DFT results

DFT-PBEsol run on ZrSi2 in Cmcm, no. 63, (100) surface plane, slab thickness = 3.7 Å finished: mean distance to the nearest neighbour = 2.455 Å, distance between the film's outermost nuclei = 2.916 Å, shortest distance between two atoms = 2.356 Å
DFT-r2SCAN run on AgSnInSe3 in Cmcm, no. 63, (010) surface plane, slab thickness = 13.4 Å finished: mean distance to the nearest neighbour = 2.629 Å, distance between the film's outermost nuclei = 12.22 Å, shortest distance between two atoms = 2.502 Å
DFT-r2SCAN run on Pd2SnSe3 in P-3m1, (0001) surface, 15.0 Å film finished: mean distance to the nearest neighbour = 2.558 Å, distance between the film's outermost nuclei = 13.39 Å, shortest distance between two atoms = 2.501 Å
DFT-r2SCAN run on MgPd2 in Pnma, no. 62, (001) surface plane, slab thickness = 4.1 Å finished: mean distance to the nearest neighbour = 2.595 Å, distance between the film's outermost nuclei = 2.557 Å, shortest distance between two atoms = 2.522 Å
DFT-HSE06 run on Ga2SSeTe in Cm, no. 8, (010) surface plane, slab thickness = 9.7 Å finished: mean distance to the nearest neighbour = 2.345 Å, distance between the film's outermost nuclei = 9.439 Å, shortest distance between two atoms = 2.177 Å
r2SCAN+D3(BJ) run on Nb3Te2 in I4/mmm, no. 139, two-dimensional (2D) nanosheet, thickness 1 layer finished: mean distance to the nearest neighbour = 2.882 Å, height between the outermost atoms = 5.978 Å, lattice constant a = 3.493 Å
DFT-r2SCAN run on HfTaC2 in P4/nmm, (110) surface, 9.0 Å film finished: mean distance to the nearest neighbour = 2.177 Å, distance between the film's outermost nuclei = 6.978 Å, shortest distance between two atoms = 2.046 Å
DFT-r2SCAN run on Ag3O4 in P21/c, no. 14, (010) surface plane, slab thickness = 4.6 Å finished: mean distance to the nearest neighbour = 2.002 Å, distance between the film's outermost nuclei = 3.037 Å, shortest distance between two atoms = 1.991 Å
DFT-r2SCAN run on TaNbC2 in I41/amd, (001) surface, 6.7 Å film finished: mean distance to the nearest neighbour = 2.163 Å, distance between the film's outermost nuclei = 4.680 Å, shortest distance between two atoms = 2.070 Å
DFT-r2SCAN run on Ti2V2Ir in I4/mmm, no. 139, (101) surface plane, slab thickness = 11.9 Å finished: mean distance to the nearest neighbour = 2.527 Å, distance between the film's outermost nuclei = 11.29 Å, shortest distance between two atoms = 2.383 Å
DFT-PBEsol run on Co3Pt2Ni4 in C2/m, no. 12, (100) surface plane, slab thickness = 11.4 Å finished: mean distance to the nearest neighbour = 2.440 Å, distance between the film's outermost nuclei = 10.08 Å, shortest distance between two atoms = 2.287 Å
DFT-r2SCAN run on Hf5MoN6 in P-62m, no. 189, (10-10) surface plane, slab thickness = 4.6 Å finished: mean distance to the nearest neighbour = 2.079 Å, distance between the film's outermost nuclei = 2.958 Å, shortest distance between two atoms = 2.038 Å
DFT-r2SCAN run on Ca2Ni2Ga3 in C2/m, no. 12, (100) surface plane, slab thickness = 13.4 Å finished: mean distance to the nearest neighbour = 2.523 Å, distance between the film's outermost nuclei = 11.71 Å, shortest distance between two atoms = 2.388 Å
DFT-PBEsol run on Fe5Pt2Pd2Ni in P4mm, no. 99, (110) surface plane, slab thickness = 5.6 Å finished: mean distance to the nearest neighbour = 2.533 Å, distance between the film's outermost nuclei = 3.813 Å, shortest distance between two atoms = 2.365 Å
DFT-HSE06 run on MgBe2P2 in P-3m1, (10-11) surface, 14.0 Å film finished: mean distance to the nearest neighbour = 2.258 Å, distance between the film's outermost nuclei = 12.08 Å, shortest distance between two atoms = 2.082 Å
DFT-r2SCAN run on TiMo in Pmmn, no. 59, (010) surface plane, slab thickness = 8.9 Å finished: mean distance to the nearest neighbour = 2.616 Å, distance between the film's outermost nuclei = 6.767 Å, shortest distance between two atoms = 2.549 Å
DFT-PBEsol run on TiTaWAl, (110) surface slab, thickness ≈ 12 Å, Ag substituted for the outermost Al finished: mean distance to the nearest neighbour = 2.683 Å, height between the outermost atoms = 9.345 Å, distance from a replaced site to the nearest atom of the rest of the film = 2.789 Å
DFT-PBEsol run on Ca2Cr3O8 in C2/m, no. 12, (110) surface plane, slab thickness = 10.2 Å finished: mean distance to the nearest neighbour = 1.879 Å, distance between the film's outermost nuclei = 9.060 Å, shortest distance between two atoms = 1.653 Å
DFT-r2SCAN run on PtAgCu2 in P4/mmm, no. 123, (110) surface plane, slab thickness = 3.9 Å finished: mean distance to the nearest neighbour = 2.560 Å, distance between the film's outermost nuclei = 2.067 Å, shortest distance between two atoms = 2.516 Å
DFT-r2SCAN run on IrNiO4 in P2/c, no. 13, (001) surface plane, slab thickness = 10.0 Å finished: mean distance to the nearest neighbour = 1.879 Å, distance between the film's outermost nuclei = 9.118 Å, shortest distance between two atoms = 1.808 Å
DFT-r2SCAN run on Cu8Ge in I4/mmm, no. 139, (100) surface plane, slab thickness = 7.6 Å finished: mean distance to the nearest neighbour = 2.454 Å, distance between the film's outermost nuclei = 6.126 Å, shortest distance between two atoms = 2.438 Å
DFT-r2SCAN run on HfAuAl in P63/mmc, (11-20) surface, 6.7 Å film finished: mean distance to the nearest neighbour = 2.698 Å, distance between the film's outermost nuclei = 4.788 Å, shortest distance between two atoms = 2.539 Å
DFT-r2SCAN run on Sc2MnRh3 in Cmmm, (100) surface, 4.4 Å film finished: mean distance to the nearest neighbour = 2.634 Å, distance between the film's outermost nuclei = 2.344 Å, shortest distance between two atoms = 2.629 Å
DFT-r2SCAN run on Nb3Al2 in P4/mbm, no. 127, (100) surface plane, slab thickness = 13.9 Å finished: mean distance to the nearest neighbour = 2.617 Å, distance between the film's outermost nuclei = 12.72 Å, shortest distance between two atoms = 2.511 Å
DFT-r2SCAN run on Hf3ZrIn3 in P63/m, (0001) surface, 12.5 Å film finished: mean distance to the nearest neighbour = 2.978 Å, distance between the film's outermost nuclei = 10.26 Å, shortest distance between two atoms = 2.902 Å
DFT-r2SCAN run on Sc2ZrPd3 in P4/mmm, (110) surface, 4.6 Å film finished: mean distance to the nearest neighbour = 2.672 Å, distance between the film's outermost nuclei = 2.417 Å, shortest distance between two atoms = 2.668 Å
DFT-r2SCAN run on beta-Nb2C in P-31m, no. 162, (11-20) surface plane, slab thickness = 10.8 Å finished: mean distance to the nearest neighbour = 2.144 Å, distance between the film's outermost nuclei = 9.584 Å, shortest distance between two atoms = 2.037 Å
DFT-r2SCAN run on BaIrRh2In4 in R-3m, no. 166, (10-10) surface plane, slab thickness = 3.9 Å finished: mean distance to the nearest neighbour = 2.724 Å, distance between the film's outermost nuclei = 4.266 Å, shortest distance between two atoms = 2.588 Å
DFT-r2SCAN run on PtPd3Ni4 in I4/mmm, no. 139, (100) surface plane, slab thickness = 7.5 Å finished: mean distance to the nearest neighbour = 2.550 Å, distance between the film's outermost nuclei = 5.974 Å, shortest distance between two atoms = 2.493 Å
DFT-HSE06 run on ordered AlAs0.2Sb0.8 in Imm2, no. 44, (100) surface plane, slab thickness = 4.3 Å finished: mean distance to the nearest neighbour = 2.530 Å, distance between the film's outermost nuclei = 2.953 Å, shortest distance between two atoms = 2.392 Å
DFT-r2SCAN run on FeTi2Si2 in P4/mbm, no. 127, (100) surface plane, slab thickness = 9.0 Å (remark: doubtful) finished: mean distance to the nearest neighbour = 2.448 Å, distance between the film's outermost nuclei = 8.210 Å, shortest distance between two atoms = 2.343 Å
DFT-r2SCAN run on CdHg4S2Se3 in I-4m2, no. 119, (100) surface plane, slab thickness = 4.3 Å finished: mean distance to the nearest neighbour = 2.536 Å, distance between the film's outermost nuclei = 2.831 Å, shortest distance between two atoms = 2.471 Å